Computed values

PBE0-D3(BJ)//ωB97X-D3(BJ) gives the gas-phase dissociation BH2Et → BHEt + H (remark: not checked against measurements) a bond dissociation energy at 0 K of 4.25 eV.
r²SCAN+rVV10 predicts that barium-doped Hf0.5Zr0.5O2, antipolar orthorhombic phase (Pbca), 6.25% of cation sites doped, 3.12% of oxygen sites vacant as compensation (zero stress, one Hf15Zr15Ba2O62 special quasirandom structure (SQS)) has an effective coordination number of Ba of 7.1, a mean bond length of Ba of 2.632 Å, an effective coordination number of Hf of 6.6, a mean bond length of Hf of 2.125 Å, an effective coordination number of Zr of 6.5 and a mean bond length of Zr of 2.142 Å.
r²SCAN-D4//ωB97X-D3(BJ) gives the gas-phase dissociative ionization e⁻ + InMe2(NHtBu) → InMe2 + NHtBu⁺ (rearranged) + 2 e⁻ (remark: not checked against measurements) a thermochemical threshold energy at 0 K of 7.79 eV.
r²SCAN on HSE06 geometries predicts that O on N's site next to a vacancy of Si in Si2N2O [Cmc21] (charge 0, spin 1/2, about C1 symmetry, nucleus: O with 2 Si at 1.62 to 1.64 Å, 2.73 Å from the atom with the most spin) (remark: in a test radical the isotropic part was over 25% off the all-electron value) has an isotropic ¹⁷O hyperfine coupling a of -16.6 MHz and an axial ¹⁷O hyperfine coupling b (A∥ = a + 2b) of -2.76 MHz.
ωB97M-V//r²SCAN+rVV10 with a CCSD(T) cluster correction predicts that the reaction SiH4 → SiH3* + H* on amorphous SiO2 dried to 1.4 free OH per nm², with strained Si atoms exposed (simulation cell cross-section 1.45 nm²) (remark: r2SCAN+rVV10 missed its lab check on barriers; one patch of a glass that a learned potential made; the slab has a lower form) has a transition-state energy (relative to the separated reactants) of 0.16 eV.
PBE0-D3(BJ) predicts that the gas-phase reaction SiEt4 + H2S → SiEt3(SH) + C2H6 (remark: not checked against measurements) has a reaction enthalpy at 298 K of -74.4 kJ/mol and a reaction entropy at 298 K and 1 bar of 12 J/(mol K).
r2SCAN gives Te at the fcc Ag Σ9 (221)[1-10] symmetric tilt GB (solute on the Ag site 3.9 Å away from the interface plane, boundary area of 0.76 nm² per solute atom) (remark: this method missed its lab check) a segregation energy from a substitutional site in bulk Ag (negative if bound) of 0.05 eV.
r²SCAN-D4//ωB97X-D3(BJ) predicts that the gas-phase dissociative electron attachment e⁻ + MoCl4(OtBu) → MoCl4⁻ + OtBu (remark: not checked against measurements) has a thermochemical threshold energy at 0 K of 0.00 eV.
transition-state theory on r²SCAN+rVV10 (no better than guessing on published processes) predicts that the initial uptake of MoO2Cl2 after the inhibitor 3-hexyne (100 Pa; a layer with a one-molecule gap in each cell wherever it stays) on bare TiN(100) vs. a-HfO2, σ(OH) = 6.7 nm⁻² (precursor partial pressure 10 Pa) (remark: this method missed its lab check on sticking probabilities; first steps on ideal surfaces, not a film's selectivity; one patch of a glass that a learned potential made; this approach missed its lab check on selectivity; uptake on TiN(100) is rough) has a log10 of the uptake rate on TiN(100) over that on HfO2 (250 °C) of 0.0, a log10 of the uptake rate on TiN(100) over that on HfO2 (400 °C) of 0.0 and a log10 of the uptake rate on TiN(100) over that on HfO2 (550 °C) of 0.0.
RPBE//rev-vdW-DF2 predicts that SiClN(CH3)2* → N(CH3)2* + SiCl* on the Si-terminated C49-TiSi2(021) surface (a < c < b) has an activation barrier from the adsorbed reactant of 0.21 eV.
LAK on r²SCAN geometries gives an In atom (bonded to 5 O and 1 H; to 6 O without the defect; 1.95 Å from the defect) at an O vacancy holding one H (charge -1; as H on metal; the missing O was bonded to 3 In and 1 Zn; nearest metals In at 1.7 Å, In at 2.3 Å, In at 2.5 Å, In at 2.5 Å and Zn at 3.5 Å) in a-In-Zn-O (cation ratio In:Zn = 1:1) (remark: such values missed their lab check, which had only other elements; a learned potential made the glass; it may ionize in a larger cell; metals trap two of the electrons, and in HSE06 such forms are almost never as stable as charge +1) a quadrupole coupling C_Q of ¹¹⁵In of 111 MHz.
r2SCAN gives 1/6[11-2](111) slip in AuCu3 [Pm-3m, #221] (interlayer gap 2.19 Å at the cut, equibiaxial compressive strain of 2% within the slip plane) (remark: not checked against measurements) a unstable stacking fault energy (relaxed only along the normal) of 177 mJ/m², a fraction of the slip at the energy's maximum (relaxed only along the normal) of 0.63, a greatest restoring stress (relaxed only along the normal) of 2.88 GPa and a fault energy after the whole slip (relaxed only along the normal) of 161 mJ/m².
r²SCAN on r²SCAN+rVV10 geometries predicts that a surface W atom (bonded to 10 W, and to 2 C of the adsorbate; 0.1 Å above the adsorbate-free surface's top heavy atom; one of 3 alike) beside intact adsorbed thiophene on clean W(110) surface (surface coverage 0.88 nm⁻²) (remark: at best metastable, as a reacted form is lower) has a Bader charge of W (ground state) of 0.32 e, a Bader charge of W (with the core hole, counting its charge) of -0.26 e and a range of the initial-state W 4f7/2 shifts over the like atoms (highest less lowest) of 0.10 eV.
r2SCAN predicts that an O atom (bonded to 2 In, 1 Ga and 2 Zn; to 1 In, 1 Ga and 2 Zn without the defect; 3.29 Å from the defect) at interstitial H (charge -1; as H on metal; nearest metals In at 1.7 Å, Ga at 1.9 Å, Zn at 2.9 Å, Ga at 3.0 Å and Ga at 3.2 Å) in non-crystalline In–Ga–Zn oxide with [In]:[Ga]:[Zn] = 3:1:2 (remark: not checked against measurements; a learned potential made the glass; usually not the lowest form at this charge; without the cell's charged background, about 0.2 eV higher per unit of positive charge; with the core hole its sign may differ) has an initial-state O 1s binding-energy shift (relative to its element's mean in the defect-free film) of -0.21 eV and an initial-state O 1s binding-energy shift (relative to the same atom without the defect) of -0.07 eV.
HSE06-D3(BJ)//r²SCAN+rVV10 predicts that the reaction Sn(hfac)3* + F* + Hhfac(g) → Sn(hfac)4* + HF(g) at a top Sn atom (originally bonded to 6 F) on SnF4 (001) surface (1.65 nm^2 surface supercell) (remark: not checked against measurements; a state may be metastable; crowded by its periodic images) has a reaction energy of the ligand's uptake of 1.36 eV.
r²SCAN with HSE06 band edges predicts that substitutional Ni on the In site in bixbyite In2O3 [Ia-3, #206] (Wyckoff 8a site, 6-fold coordinated by O, mean neighbour distance 2.18 Å) (remark: such peaks were too low in GaN; this method missed its lab check on levels) has an emission peak if radiative (hole capture at charge 0) of 0.98 eV.
ωB97M-V/SMD//B3LYP-D4 predicts that the aqueous cleavage of the Si-O bond of SiF3-OB(OH)3⁻ (a cluster model of borosilicate glass) by water (helped by H3PO4) (explicit solvation by 3 further H2O, 1 mol dm⁻³ etchant, associative mechanism as an alternative to the lowest route found) (remark: this method missed its lab check; rough, as a constrained structure stands in for a saddle) has a Gibbs energy barrier at 25 °C (largest rise from the reactants or any minimum reached first) of 34.0 kJ/mol.
rev-vdW-DF2 gives Ru(CH3NC(CH3)NCH2) on the Ru(0001) surface a C-C bond length within the adsorbate of 1.51 Å and a Ru-N bond length within the adsorbate of 2.02 Å.
r2SCAN predicts that the hcp Ru(0001) / about 7 Å of melt-quenched RuO2 / hcp Ru(0001) junction (the lowest in energy of 3 small samples, listed from the bottom up, close-packed rows parallel) (remark: a learned potential made the glass; the film has reacted with the leads) has a net Bader charge per area of the lower Ru of 6.3 e/nm², a net Bader charge per area of the RuO2 of -12.0 e/nm² and a net Bader charge per area of the upper Ru of 5.7 e/nm².
ωB97X-D3(BJ) gives gaseous AlCl(NMe2)2⁺ (doublet, cation of: chlorobis(dimethylamido)aluminium) a Hirshfeld charge on the Al atom of 0.65 e, a Hirshfeld charge on the Cl atom of -0.13 e, a least positive Hirshfeld charge on one dimethylamido ligand of -0.02 e, a most positive Hirshfeld charge on one dimethylamido ligand of 0.50 e, a Hirshfeld spin population on the Al atom of 0.03 and a Hirshfeld spin population on the Cl atom of 0.01.
scalar-relativistic r²SCAN predicts that an isolated system of one neutral sulfur atom and one neutral lead atom (lowest-lying state found, rV(r)/(Z_1Z_2) in atomic units) (remark: not checked against measurements; lacks spin-orbit coupling, which matters here) has a screening function (1.6 Å apart) of 0.000745, a screening function (1.8 Å apart) of 1.78e-05, a screening function (2 Å apart) of -0.000366 and a screening function (2.2 Å apart) of -0.000539.
r2SCAN predicts that V_N near the interfaces of Si3N4 on polar-terminated GaN (1.4 Å into the amorphous Si3N4 from interface 2, the N face, (000-1), of GaN against Si3N4, total charge +1, reaction: the N vacancy + H2 → 2 H on its cations) (remark: one path at one site in one model; the bonds that change differ from those named; not checked against measurements) has a reverse barrier of 1.14 eV.
transition-state theory on ωB97M-V//r²SCAN+rVV10 predicts that the reaction N-[C3H7Cl2Si]* + HfCp(NMe2)3 → N-Hf(C5H5)(NMe2)2* + [C3H7Cl2Si]NMe2 (HfCp(NMe2)3 = (cyclopentadienyl)tris(dimethylamido)hafnium) at a full inhibitor layer of trichloro(propyl)silane (bound by Si(nPr)Cl3 + H* → SiC3H7Cl2* + HCl; 2.6 per nm²), less one molecule per cell, on amorphous Si3N4 with 4.3 NH2 and 4.3 NH per 100 Å² of surface (1.16 nm² surface unit cell, gas-phase pressure of 10 Pa) (remark: not checked against measurements; from a constrained structure, not a true saddle; its edge-sharing tetrahedra may be unusually reactive; one patch of a glass that a learned potential made; the final products' energy is unknown; the slab has a lower form; with estimated vibrations) has a log10 of the net rate per site in s⁻¹, ignoring competing reactions (150 °C) of -41.0, a log10 of the net rate per site in s⁻¹, ignoring competing reactions (250 °C) of -34.5 and a log10 of the net rate per site in s⁻¹, ignoring competing reactions (350 °C) of -30.1.
harmonic transition-state theory on optB88-vdW//rev-vdW-DF2 predicts that the reaction CpH* → (Cp)* + H* on Al/Ni-terminated NiAl(110) precovered with 6.4 Al(CH3) per nm² (cell cross-section 0.94 nm^2) (remark: the same calculation in rev-vdW-DF2 missed its lab check on clean surfaces' barriers; the layer rearranges into a higher form than its reference, and a lower one may exist) has a log10 of the forward rate constant in s⁻¹ (200 °C) of -14.7, a log10 of the forward rate constant in s⁻¹ (300 °C) of -10.2, a log10 of the forward rate constant in s⁻¹ (400 °C) of -7.1, a log10 of the backward rate constant in s⁻¹ (300 °C, per site at unit coverages) of -0.8 and a log10 of the reaction probability per collision from the gas (300 °C, if the layer doesn't block it) of -22.8.
LAK on r²SCAN geometries gives an O atom (bonded to 1 In, 1 Ga and 1 Zn; 3.21 Å from the defect) at an O vacancy holding two H (charge 0; as two H on metals; the missing O was bonded to 2 In and 1 Zn; nearest metals In at 2.0 Å, In at 2.4 Å, Zn at 3.2 Å, Ga at 3.3 Å and Ga at 3.6 Å) in non-crystalline InGaZnO4 (remark: such values missed their lab check; a learned potential made the glass) a quadrupole coupling C_Q of ¹⁷O of 4.99 MHz.
RPBE on r²SCAN geometries predicts that an extra W atom in amorphous TaC (relaxed from the largest voids, mean over sites) (remark: not checked against measurements; a learned potential made the glass; the glass settled further at some sites) has a solution energy (against bulk W) of -0.18 eV.
CCSD(T)//ωB97X-D3(BJ) predicts that the gas-phase dissociative ionization e⁻ + HNEt2 → NEt2 + H⁺ + 2 e⁻ (parent molecule: diethylamine) has a thermochemical threshold energy at 0 K of 17.57 eV.
r²SCAN+rVV10 predicts that a bilayer of PtSSe (S-Pt-Se from the bottom) on H-MoTe2 with its upper layer shifted 7/12 of the cell's long diagonal from AbA AcB stacking (sites lettered from the bottom, anions in capitals, strained to a common lattice, AbA BaC is at 1/3) (remark: not checked against measurements) has an energy relative to AbA BaC stacking of 18.56 meV per unit cell, an interlayer spacing between the facing atomic planes of 3.258 Å and an electrostatic potential step (vacuum above minus below) of 379.1 mV.
r²SCAN with HSE06 band edges predicts that an interstitial Mg atom in alpha-CaF2 (remark: a lower state may be missing; the guest may have taken a host atom's site; the carriers may be the host's own; a further charge may be stable) has a lowest stable charge of 0.00 e.
B2GP-PLYP-D3(BJ)//ωB97X-D3(BJ) gives the gas-phase dissociative electron attachment e⁻ + InMe(OiPr) → In(OiPr) + CH3⁻ (remark: not checked against measurements) a thermochemical threshold energy at 0 K of 0.59 eV.
PBE0-D3(BJ)/SMD//B3LYP-D4 gives the aqueous cleavage of the Si-O bond of SiF3-OSi(CH3)3 (a cluster model of a silylated oxide or low-k film) by acid hydrolysis with H3O⁺ (3 further explicit waters, etchant at 1 mol/L, associative path) (remark: this method missed its lab check) a Gibbs energy of the reactant complex relative to the separated reactants (25 °C) of 39.1 kJ/mol, a Gibbs energy of the first intermediate relative to the separated reactants (adduct, 25 °C) of 57.1 kJ/mol, a Gibbs energy of the second transition state relative to the separated reactants (H transfer, 25 °C) of 75.1 kJ/mol, a Gibbs energy of the second intermediate relative to the separated reactants (adduct, 25 °C) of 67.1 kJ/mol, a Gibbs energy of the third transition state relative to the separated reactants (H transfer, 25 °C) of 67.3 kJ/mol and a Gibbs energy of the product complex relative to the separated reactants (25 °C) of 54.3 kJ/mol.
r2SCAN predicts that Cl substituting for Si at the B20 CoSi(001)/N-terminated TiN(111) coincidence interface (one impurity atom per 1.15 nm², near-coincidence match of 6:15 surface cells, in-plane rotation 0°, misfit accommodated by straining TiN 1.5% and -2.4%) (remark: not checked against measurements; an idealized interface, with no sites tried inside the TiN; the host has moments that may be an artifact; the interface was relaxed in a higher electronic state) has a segregation energy from a substitutional site in bulk CoSi (negative if bound) (most stable site) of -2.49 eV.